Simulation summary

Within DFT (PBEsol), the indium adatom on graphene (unreacted on the surface) (remark: the same calculation in r2SCAN+rVV10 missed its lab check) is found to have a binding energy against the free atom (positive if bound) of 0.96 eV.